Simulation summary

With r²SCAN+rVV10, we obtain for the reaction O-MoCl4* + H2O2 → O-MoCl3(OOH)* + HCl (co-reactant's ligand exchange; following O-H* + MoCl5 → O-MoCl4* + HCl; the grafted Mo is bonded to one O of the surface) on silanol-terminated SiO₂(101) in the α-cristobalite structure, α_OH = 4.9 OH/nm² (single silanols only) (1.63 nm² surface cell) (remark: this method missed its lab check on barriers; a lower path may exist; the saddle may be that of another motion) an energy barrier measured from the adsorbed state of 0.85 eV and an E_TS relative to separated reactants of -0.30 eV.